| Compound | Symmetry | System | Functional | Remark | Result |
|---|---|---|---|---|---|
| ZnO | - | Rh-on-Zn substitution | DD-RSH-CAM | a charge may not be stable | zero-phonon energy for electron capture at a centre of charge +1 2.06 eV; dFC (electron capture, initial charge state +1) 0.80 eV; average phonon energy for electron capture in charge state +1 70 meV; lower bound on the HR factor for electron capture at charge +1 11.5; configuration-coordinate crossing-point barrier for electron capture by the +1 charge state 0.49 eV; peak emission energy Eem for electron capture at charge +1 (if radiative) 1.26 eV |
| B4 AlN with 8.33% As occupancy of the anion site | - | no applied stress or strain, modeled with an Al₄₈N₄₄As₄ cell | r2SCAN+rVV10 | this method missed its lab check | kt2 (electromechanical coupling) 5.2 % |
| single-layer WSe₂ stacked on polar single-layer In₂S₃ with the α-In₂Se₃ structure | - | 30°-twisted 2×2-on-√3×√3 heterostructure, misfit strain in the polar layer, its octahedral side in contact, its dipole directed away from WSe₂ | HSE06 on r2SCAN+rVV10 geometries | not checked against measurements | valence band maximum relative to the vacuum above (at K in the supercell's folded zone) -5.486 eV; layer-resolved VBM weight (layer 1, numbered bottom to top) 0.00 %; layer-resolved VBM weight (layer 2, numbered bottom to top) 100 %; lowest conduction band energy (at Γ of the folded supercell zone) minus the top vacuum energy -5.325 eV; layer-projected weight of the conduction band minimum (CBM) on layer 1 from the bottom 88 %; layer-projected weight of the conduction band minimum (CBM) on layer 2 from the bottom 12 % |
| gaseous IrCp | - | name: (cyclopentadienyl)iridium | r2SCAN-D4//ωB97X-D3(BJ) | the singlet is spin-contaminated, so the true gap is probably about twice this | singlet energy relative to the triplet (without ZPE) 0.33 eV |
| removal of one chlorine atom from an isolated RhCl₃ molecule to leave RhCl₂ | - | - | ωB97M-V//ωB97X-D3(BJ) | not checked against measurements; a ground state's spin is unsure | bond dissociation energy at 0 K 1.94 eV |
| amorphous In-Ga-Zn oxide (In:Ga:Zn = 2:2:1) | - | In atom (bonded to 6 O; 3.91 Å from the defect) at interstitial H (charge +1; as a hydroxyl; nearest metals Ga at 2.4 Å, Zn at 2.5 Å, Ga at 2.5 Å, Ga at 2.8 Å and In at 2.9 Å) | r2SCAN | not checked against measurements; a learned potential made the glass; includes a lasting rearrangement of the glass; without the cell's charged background, about 0.2 eV higher per unit of positive charge; with the core hole its sign may differ | initial-state In 1s core-level binding energy shift relative to the In average in the defect-free film 0.18 eV; defect-induced initial-state shift in the In 1s binding energy of the same atom -0.02 eV |
| yttrium-doped wurtzite AlN (16.7% of cation sites) | - | film orientation (0001), +3% biaxial strain, single quasi-random Al₄₀Y₈N₄₈ supercell, lowest unconstrained path located for switching 48 formula units | r2SCAN+rVV10 | not checked against measurements | polarisation switching barrier 54.1 meV per formula unit |
| Cu₂As | No. 129 | r²SCAN geometry | r2SCAN | - | ballistic conductance per unit area across the (001) plane 0.612 ×10¹⁵ S/m²; ballistic conductance per unit area across the (100) plane 0.776 ×10¹⁵ S/m²; ballistic conductance per unit area across the (110) plane 0.772 ×10¹⁵ S/m²; ballistic conductance per unit area across the (101) plane 0.723 ×10¹⁵ S/m²; ballistic conductance per unit area across the (111) plane 0.746 ×10¹⁵ S/m² |
| hydrogenated amorphous silicon carbon nitride (SiCN:H) with 39 at.% H (model composition Si₃₆N₂₂C₂₈H₅₄) | - | reaction Si-CH3 + HF → Si-F + CH4 of one molecule with one Si-CH3 bond, one typical bond, r = 1.87 Å, θ(Si–C–X) = 107°/111°/115°, nearest neighbors of attacked Si: 2 N and 2 C, of leaving C: 3 H and 1 Si | r2SCAN+rVV10 | not checked against measurements; the glass is a bond-switching model | initial-state energy (molecule next to the bond) referenced to the free gas and the bare glass 0.28 eV |
| clean tungsten (110) surface | - | ordered monolayer of the thiol C6H5F9S (R-SH → RS* + ½ H2, R = 1H,1H,2H,2H-perfluorohexyl), 3.54 molecules/nm², 1 per cell | BEEF-vdW on rev-vdW-DF2 geometries | this kind of calculation missed its lab check; such changes were mostly too negative | work-function modification Δϕ due to the coating -0.16 eV |
| amorphous In-Ga-Zn-O (In:Ga:Zn = 1:2:1) | - | O atom (of a hydroxyl; neighbours In at 2.06 Å (which has 6 O), In at 2.17 Å (6 O); H at 0.985 Å; 0.98 Å from the defect) at interstitial H (charge -1; as a hydroxyl; nearest metals In at 2.5 Å, In at 2.6 Å, In at 2.6 Å, Ga at 2.9 Å and In at 3.0 Å) | LAK on r2SCAN geometries | such values missed their lab check; a learned potential made the glass; it may ionize in a larger cell; metals trap two of the electrons, and in HSE06 such forms are almost never as stable as charge +1; includes a lasting rearrangement of the glass; the sign means little, as η is near 1 | C_Q(¹⁷O) -5.69 MHz; asymmetry parameter of the nuclear quadrupole interaction 0.98 |
| a 2-atom Ag cluster on Cu(111) | - | lowest form found, unreacted with the surface | RPBE | the same calculation in r2SCAN+rVV10 missed its lab check | Eb/n relative to isolated adatoms (positive = attractive) 0.01 eV; binding energy of one atom to the rest of the adsorbed cluster, relative to an isolated adatom (positive if bound) 0.01 eV; E_f/atom, referenced to the bulk metal 0.16 eV; cluster binding energy per atom with respect to atoms in vacuum (> 0 if bound) 1.85 eV |
| alpha-Si3N4 | P31c | P on Si's site, on the 6c site with 4 N neighbours at a mean 1.73 Å | DD-RSH-CAM | this method missed its lab check | transition level (+/-) above Ev 4.97 eV; transition level (+/-) below Ec 2.28 eV |
| gaseous RuI2 | - | name: ruthenium diiodide | CCSD(T)//ωB97X-D3(BJ) | not checked against measurements; probably a little low, as the bonds to iodine come out too short | vertical electron affinity (VEA) 2.90 eV; vertical electron detachment energy of the anion 2.97 eV |
| methylated a-SiO₂ representing SiOCH, with surface densities of 2.8 nm⁻² for Si-CH₃ and 1.4 nm⁻² for OH | - | bis(ethylbenzene)molybdenum adsorbed, 10 Pa gas pressure, 1.45 nm² cell | transition-state theory on ωB97M-V//r2SCAN+rVV10 | not checked against measurements; one patch of a glass that a learned potential made; the slab may have a lower form | log10 of the equilibrium site occupancy (fraction of sites) by the intact molecule at 250 °C, neglecting reactions -5.9 |
| TiCl₄/monolayer WS₂, freestanding | - | 0.72 intact molecules per nm² | r2SCAN+rVV10 | - | adsorption-induced deformation energy of the surface 0.00 eV; molecular deformation energy on adsorption 0.00 eV; interaction energy of the deformed adsorbate and surface -0.41 eV; Ec^nl contribution to E_ads -0.32 eV; ΔZPE of adsorption 0.01 eV; maximum harmonic frequency of the adsorbate 501 cm^-1 |
| amorphous In-Ga oxide (In:Ga = 3:1) | - | O atom (neighbours Ga at 1.98 Å (which has 4 O), In at 2.18 Å (5 O), In at 2.27 Å (4 O), In at 2.53 Å (6 O); 2.58 Å from the defect) at an O vacancy holding one H (charge +1; as H on metal; the missing O was bonded to 1 In and 2 Ga; nearest metals Ga at 2.1 Å, In at 2.3 Å, Ga at 2.7 Å, Ga at 3.3 Å and In at 3.5 Å) | HSE06 ΔSCF on r2SCAN geometries | not checked against measurements; a learned potential made the glass; without the cell's charged background, about 0.2 eV higher per unit of positive charge | ΔBE(O 1s) relative to the O mean in the defect-free film -0.21 eV |
| reaction AlCl₂* → AlCl* + Cl* on NiAl(110) | - | - | non-spin-polarized r2SCAN+rVV10//rev-vdW-DF2 | the same calculation in rev-vdW-DF2 missed its lab check; these minima needn't be the lowest | intrinsic forward barrier from the minimum immediately before the transition state 0.427 eV; transition-state energy relative to the local minimum just after it on the reaction path 0.015 eV |
| gas-phase DEA reaction RhOI + e⁻ → RhO + I⁻ | - | - | r2SCAN-D4//ωB97X-D3(BJ) | not checked against measurements | thermochemical threshold at 0 K -0.48 eV |
| gas-phase reaction cyclo[CHCHCHCHCHCHCHCH] → cyclo[CCHCHCCHCHCHCH] + H2 | - | - | ωB97M(2)//PBE0-D3(BJ) | the same calculation in ωB97M-V missed its lab check on main-group barriers | activation enthalpy ΔH‡ at 298 K, one step 472.2 kJ mol⁻¹ |
| gas-phase dissociative ionization e⁻ + EtPO3H2 → CH3CHP(O)(OH)2 + H⁺ + 2 e⁻ | - | parent molecule: ethylphosphonic acid | CCSD(T)//ωB97X-D3(BJ) | not checked against measurements | thermochemical threshold at 0 K 17.83 eV |
| RuAl | Pm-3m | Ni on Ru's site | PBEsol + defect scattering theory | not checked against measurements | dilute-limit defect resistivity per at.% 1.99 μΩ cm per at.% |
| a free-standing (101) film of 6 cation layers cut from tetragonal (P42/nmc) HfO2 | - | indexed on a 3.6 × 3.6 × 5.2 Å cell, bare, doped with 1 Ta for Hf and 1 N for O per 45 Å² cell, dopants in the middle layers | r2SCAN on r2SCAN+rVV10 geometries | not checked against measurements; the doped film is only metastable | solution energy (taking up monoclinic TaON and giving off monoclinic HfO2) 0.622 eV per Ta; magnitude of the dopant-induced change in the vacuum potential step across the slab 0.03 eV |
| am-InGaZnO₄ | - | Ga atom (bonded to 4 O; 3.50 Å from the defect) at an O vacancy (charge +2; the missing O was bonded to 1 In, 1 Ga and 2 Zn; nearest metals Ga at 2.0 Å, Zn at 2.1 Å, Zn at 2.2 Å, In at 2.4 Å and Ga at 3.5 Å) | r2SCAN | such values missed their lab check; a learned potential made the glass; the sign means little, as η is near 1 | ⁷¹Ga quadrupole coupling C_Q (eQV_zz/h) 12.9 MHz; asymmetry parameter of the nuclear quadrupole interaction 0.94 |
| ZnTe | - | interstitial Cr | HSE06 | a lower state may be missing; the guest may have taken a host atom's site; this method missed its lab check on levels | E_ZPL (hole capture, initial charge 0) 1.87 eV; Franck–Condon shift for hole capture at charge 0 1.15 eV; emission maximum assuming radiative hole capture by a center of charge 0 0.72 eV; photoluminescence linewidth at 300 K for recombination of a valence-band hole with the defect in charge state 0 0.58 eV |
| Si(100)-(2×1), with one H on each dimer atom | - | band of the antisymmetric Al-C stretch of CH3 bonded to Al (mixed with the rock of CH3 bonded to Al; one mode per cell) at the reacting site after the step Si-H* + AlMe3 → Si-AlMe2* + CH4, 1.2 nm² cell | r2SCAN+rVV10 | not checked against measurements; this method's intensities are noisy on Si and Ge, and weak ones by twofold or more; the product may have lower forms | surface-normal component of the infrared intensity per cell 0.2 km/mol |
| gas-phase dissociation ZrCpH2 → ZrH2 + Cp | - | - | r2SCAN-D4//ωB97X-D3(BJ) | not checked against measurements | bond dissociation energy at 0 K 4.45 eV |
| isolated neutral Ge–Br atom pair | - | lowest potential curve found, separated-atom asymptote set to zero | scalar-relativistic ωB97M-V | not checked against measurements | V(r = 0.6 Å) 1014.8 eV; V(r = 0.7 Å) 568.7 eV; V(r = 0.8 Å) 326.8 eV; V(r = 0.9 Å) 198.4 eV; V(r = 1 Å) 125.7 eV; V(r = 1.1 Å) 81.49 eV |
| CH3NH2 adsorbed on N/Ti-terminated TiN(100) | - | - | RPBE//rev-vdW-DF2 | the same calculation in rev-vdW-DF2 missed its lab check | binding energy to the surface (negative if bound) -0.36 eV; formation energy relative to CH₄(g), NH₃(g) and H₂(g) 0.80 eV |
| gas-phase dissociation c-C4H3F5 → C4H2F5 (SMILES FC1[CH]C(F)(F)C1(F)F) + H | - | parent molecule: 1,1,2,2,3-pentafluorocyclobutane | r2SCAN-D4//ωB97X-D3(BJ) | not checked against measurements | bond dissociation energy at 0 K 4.15 eV |
| gaseous BI | - | name: boron monoiodide | ωB97M-V//ωB97X-D3(BJ) | not checked against measurements | vertical electron affinity (VEA) 0.32 eV; AEA 0.55 eV; vertical electron detachment energy of the anion 0.79 eV |
| bare Ru(0001) | - | tetrakis(dimethylamido)hafnium adsorbed on a full inhibitor layer of hexanethiol (bound by HexSH → C6H13S* + ½ H2; 5.7 per nm²), less one molecule per cell,, 1.57 nm² cell, gas at 10 Pa | transition-state theory on optB88-vdW//r2SCAN+rVV10 | not checked against measurements; with estimated vibrations | log10 of the equilibrium site occupancy (fraction of sites) by the intact molecule at 250 °C, neglecting reactions -6.8 |